Simulation summary

Q: What does SevenNet-l3i5 (machine-learned potential) give for Pb on the Cd site (site 4 of 4) in Cd₄MgS₃Se₂ in No. 8 (substituted fraction x = 1/16)?
A: The substitutional energy is 0.7 eV.

Task: estimate the OFR2 result for Ni substituting for Al in BaCaCuAl in R3m (1 in 7) (remark: doubtful: it includes the strain energy of another functional's geometry).
Answer: substitutional energy 0.4 eV

Task: estimate the GGA-PBEsol result for Bi on the Ge site in Al₄Ga₃Ba₂Ge in No. 115 (substituted fraction x = 1/4).
Answer: substitutional energy 0.7 eV

Task: estimate the r²SCAN result for Lu on the Ta site in trirutile VTa₂O₆ (substituted fraction x = 1/8) (remark: not the ground state).
Answer: substitutional energy -2.1 eV

Q: What does r²SCAN give for Nb on the Zr site (3-fold site) in Zr₃GeN₂ in No. 194 (substituted fraction x = 1/18)?
A: The substitutional energy is 1.0 eV.

Q: What does r2SCAN-L give for Ge on the Sn site (site 1 of 2) in Sn₂SrBaSe₄ in No. 10 (substituted fraction x = 1/8) (remark: doubtful: it includes the strain energy of another functional's geometry)?
A: The substitutional energy is 0.6 eV.

Q: What does PET-OMat-S (machine-learned potential) give for Y on the Ta site (site 2 of 2) in 4Hb-tantalum diselenide (substituted fraction x = 1/12) (remark: doubtful: it includes the strain energy of another functional's geometry)?
A: The substitutional energy is -0.8 eV.

Task: estimate the PET-MAD-S 1.6 (machine-learned potential) result for Nb on the Ti site in Ag₃Ti₃S₈ in No. 166 (substituted fraction x = 1/6).
Answer: substitutional energy 0.9 eV